TlErS$_{2}$(0001) surface in R$\bar{3}$m, rhombohedral, terminated by half a plane of Tl, with S beneath, from the bulk band edges
functional: r²SCAN+rVV10
remark: 4f levels left out
ionization potential: 3.99 eV

V$_{2}$Fe$_{3}$Ge$_{2}$(10$\bar{1}$1) surface in R3m, rhombohedral, terminated by half a plane of Ge, with Fe, V, Fe, Ge and Fe beneath, from the bulk band edges
functional: r2SCAN
ionization potential: 4.64 eV

brownmillerite-type Sr$_{2}$MnGaO$_{5}$(110) surface, terminated by half a plane of Mn, with SrO beneath, from the bulk band edges
functional: r²SCAN+U
ionization potential: 4.46 eV

ordered GeSe$_{1.5}$S$_{0.5}$(20$\bar{1}$) surface in Cm, monoclinic, Se-terminated, with Se and 2 Ge beneath, from the bulk band edges
functional: HSE06
ionization potential: 6.40 eV

alpha-quartz germanium(IV) oxide(01$\bar{1}$1) surface, O-terminated, with GeO beneath, from the bulk band edges
functional: HSE06
ionization potential: 11.10 eV

GeSi7 in P-43m, (100) surface, ending in 2 Si over 2 Si and 2 Si, from the bulk band edges
functional: r2SCAN
ionization potential: 4.91 eV

type-II clathrate germanium(111) surface in Fd$\bar{3}$m, cubic, terminated by 6 Ge, with 3 Ge beneath, from the bulk band edges
functional: HSE06
ionization potential: 5.48 eV
measured: Ge (phase not stated): ionisation energy 4.8 eV (single crystal, (111) face, photoelectric threshold, freshly vacuum-cleaved, p-type, photoemission)

MnSnGeO$_{6}$(101) surface in P4$_{2}$nm, tetragonal, O-terminated, with GeO beneath, from the bulk band edges
functional: HSE06
ionization potential: 8.80 eV